Computed values

crystal  symmetry  method  density of electronic states g(E) within roughly 0.4 eV on either side of the Fermi level [states/eV per atom]  spin polarisation of the electronic states near the Fermi level [%]  max. atomic spin moment ms [μ_B]
CoNiIn₂  P4/mmm  revPBE  0.581  -13.87  0.747